{"formula": "tetragonal Co2NbPt", "sg": "P4/mmm", "case": "neutral vacancy on the cobalt sublattice (V_Co), 32-atom cell", "xc": "r²SCAN+rVV10", "N(E) within ~0.4 eV of E_F [states/eV per atom]": 0.471, "spin polarization P close to the Fermi level [%]": -22.95, "total magnetic moment per cell [Bohr magnetons]": 6.447, "largest on-site spin moment [Bohr magnetons]": 1.039}